Calculated properties

Within PBEsol ΔSCF on r²SCAN geometries, a pair made of a Mg-on-Ga substitution and a Sn-on-Ga substitution in monoclinic gallium(III) oxide (charge 0, on the Ga site with 6 O at 1.94 to 2.07 Å, atom: Sn with 6 O at 1.99 to 2.12 Å, part of the defect) (remark: such values missed their lab check, which had only other elements) is found to have a Sn 3d BE shift referenced to the tin-on-gallium defect with charge +1 of -0.44 eV.